DFT results

With PET-OMAD-S (machine-learned potential), we obtain for PbGe8Si3 (space group P3m1) (at 1 GPa) a lowest optical phonon at the zone centre (negative if imaginary) of 26.05 cm⁻¹.
With HISS, we obtain for ZnZrMg (space group #129) a lowest optical phonon at the zone centre (negative if imaginary) of 89.68 cm⁻¹.